First-principles data

bare W(110) slab, reaction Zr(NMe2)4 → Zr(NMe2)3* + NMe2* (Zr(NMe2)4 = tetrakis(dimethylamido)zirconium) at a full inhibitor layer of butanethiol (bound by BuSH → C4H9S* + ½ H2; 6.1 per nm²), less one molecule per cell,, 1.48 nm² cell, gas at 10 Pa by transition-state theory on rev-vdW-DF2//r2SCAN+rVV10 (remark: not checked against measurements; a surface atom is drawn up, over an unknown barrier; from a constrained structure, not a true saddle; the reference layer relaxed to a lower form; with estimated vibrations) => log10 of the rate constant of the reaction from the adsorbed state in s⁻¹ (250 °C) -45.9
amorphous Al2O3 with 7.2 OH per nm², reaction MoCl5 → MoCl4* + Cl* at a full inhibitor layer of octylphosphonic acid (bound by OctPO3H2 → OctPO3H2*; 4.5 per nm²), less one molecule per cell,, 1.11 nm² cell, gas at 10 Pa by transition-state theory on rev-vdW-DF2//r2SCAN+rVV10 (remark: not checked against measurements; an unconfirmed saddle; one patch of a glass that a learned potential made; the reference layer relaxed to a lower form; the slab has a lower form; with estimated vibrations) => log10 of the rate constant of the reaction from the adsorbed state in s⁻¹ (400 °C) -4.4
amorphous HfO2 surface with an OH density of 6.7 nm⁻², reaction O-[C3H9Si]* + Hf(NO3)4 → O-Hf(NO3)3* + [C3H9Si]NO3 at a full inhibitor layer of (dimethylamino)trimethylsilane (bound by SiMe3(NMe2) + H* → SiC3H9* + C2H7N; 2.5 per nm²), less one molecule per cell,, 1.19 nm² cell, gas at 10 Pa by transition-state theory on optB88-vdW//r2SCAN+rVV10 (remark: not checked against measurements; one patch of a glass that a learned potential made; with estimated vibrations) => log10 of the rate constant of the reaction from the adsorbed state in s⁻¹ (250 °C) -5.4
bare cubic TaN(100), distorted, reaction [C5H4N]* + MoCl5 → Cl* + [C5H4N]MoCl4* at a full inhibitor layer of pyridine (bound by pyridine → C5H4N* + ½ H2; 5.2 per nm²), 1.54 nm² cell, gas at 10 Pa by transition-state theory on rev-vdW-DF2//r2SCAN+rVV10 (remark: not checked against measurements; a structure isn't fully relaxed; each molecule is taken to wait as the bound ion; from a constrained structure, not a true saddle; the adsorbed precursor is ionized, so this holds only at about one per cell; the ideal slab's distortion is peculiar to this cell; the reference layer relaxed to a lower form; with estimated vibrations) => log10 of the rate constant of the reaction from the adsorbed state in s⁻¹ (400 °C) -29.8
bare Ru(0001), reaction [C5H14NSi]* + RuCpEt(CO)2 → Et* + [C5H14NSi]Ru(C5H5)(CO)2* (RuCpEt(CO)2 = dicarbonyl(cyclopentadienyl)(ethyl)ruthenium) at a full inhibitor layer of (dimethylamino)trimethylsilane (bound by SiMe3(NMe2) → SiC5H14N* + ½ H2; 1.9 per nm²), 1.57 nm² cell, gas at 10 Pa by transition-state theory on r2SCAN+rVV10 (remark: not checked against measurements; from a constrained structure, not a true saddle; with estimated vibrations) => log10 of the rate constant of the reaction from the adsorbed state in s⁻¹ (250 °C) -20.8
Ru(cymene)(chd)-dosed a-SiO2, 4.1 OH/nm², i.e. O-H* + Ru(cymene)(chd) → O-Ru(cymene)(chd·H)*, reaction Ru(cymene)(chd·H)* + H2 → RuH(cymene)* + chd·H2, 1.45 nm² cell, gas at 10 Pa by transition-state theory on optB88-vdW//r2SCAN+rVV10 (remark: not checked against measurements; a higher saddle may lie on the way; a lower path may exist; a structure isn't fully relaxed; one patch of a glass that a learned potential made; the precursor's own reaction is doubtful; the slab has a lower form; with estimated vibrations) => log10 of the rate constant of the reaction from the adsorbed state in s⁻¹ (250 °C) -3.9
wurtzite CoO(0001) with 5.7 bridging OH per nm² (a model of cobalt's native oxide), carrying the product of MoOF4 → MoOF3* + F*, reaction MoOF3* + H2 → MoHF3(OH)*, 1.40 nm² cell, gas at 10 Pa by transition-state theory on HSE06-D3(BJ)//r2SCAN+rVV10 (remark: not checked against measurements; its electronic state is in doubt; the precursor's own reaction is doubtful; with estimated vibrations) => log10 of the rate constant of the reaction from the adsorbed state in s⁻¹ (250 °C) -8.0
O-terminated TiN(111) with 1 ML O on the sites of the next N layer and H on 1/3 of the O atoms, reaction O-H* + Ru(PhEt)(Et-chd) → O-Ru(PhEt)(Et-chd·H)* (Ru(PhEt)(Et-chd) = (1-ethyl-1,4-cyclohexadiene)(ethylbenzene)ruthenium), 0.93 nm² cell, gas at 10 Pa by transition-state theory on optB88-vdW//r2SCAN+rVV10 (remark: r2SCAN+rVV10 missed its lab check on sticking probabilities; a higher saddle may lie on the way; crowded by its periodic images; with estimated vibrations) => log10 of the rate constant of the reaction from the adsorbed state in s⁻¹ (250 °C) -4.8
amorphous MoO3 with 4.1 OH per nm² (a model of molybdenum's native oxide), carrying the product of Ru(PhEt)(Et-chd) → Ru(PhEt)* + Et-chd, reaction Ru(PhEt)* + H2 → RuH(PhEt·H)*, 1.46 nm² cell, gas at 10 Pa by transition-state theory on optB88-vdW//r2SCAN+rVV10 (remark: not checked against measurements; a lower path may exist; a structure isn't fully relaxed; an approximate top, which may be no true saddle; includes a rearrangement of the surface; its electronic state is in doubt; one patch of a glass that a learned potential made; the precursor's own reaction is doubtful; with estimated vibrations) => log10 of the rate constant of the reaction from the adsorbed state in s⁻¹ (250 °C) 4.5
bare Mo(110) slab, reaction [C2H5S]* + Mo(CO)6 → [C2H5S]Mo(CO)5* + CO at a full inhibitor layer of ethanethiol (bound by EtSH → C2H5S* + ½ H2; 5.9 per nm²), less one molecule per cell,, 1.54 nm² cell, gas at 10 Pa by transition-state theory on rev-vdW-DF2//r2SCAN+rVV10 (remark: not checked against measurements; from a constrained structure, not a true saddle; with estimated vibrations) => log10 of the rate constant of the reaction from the adsorbed state in s⁻¹ (250 °C) -0.2, log10 of the reaction probability per collision (250 °C) -17.0
β-Si3N4(0001) with 6.0 OH and 6.0 NH per nm², carrying the product of O-H* + Ru(PhEt)(Et-chd) → O-Ru(PhEt)(Et-chd·H)*, reaction Ru(PhEt)(Et-chd·H)* + H2 → RuH(PhEt)(Et-chd·H)* + H* (with that H on an atom that held the fragment), 1.50 nm² cell, gas at 10 Pa by transition-state theory on ωB97M-V//r2SCAN+rVV10 (remark: not checked against measurements; a lower path may exist; the slab has a lower form; with estimated vibrations) => log10 of the rate constant of the reaction from the adsorbed state in s⁻¹ (250 °C) 1.8
bare Cu(111) slab, reaction Ru(tmm)(CO)3 → Ru(tmm)(CO)2* + CO* (Ru(tmm)(CO)3 = tricarbonyl(trimethylenemethane)ruthenium) at a full inhibitor layer of methanethiol (bound by MeSH → CH3S* + ½ H2; 6.1 per nm²), less one molecule per cell,, 1.48 nm² cell, gas at 10 Pa by transition-state theory on rev-vdW-DF2//r2SCAN+rVV10 (remark: not checked against measurements; a spectator ligand has slipped on or left its metal; an unconfirmed saddle; the inhibitors move aside, over an unknown barrier; the top may be a constrained point on the way into the layer; with estimated vibrations) => log10 of the rate constant of the reaction from the adsorbed state in s⁻¹ (250 °C) -6.0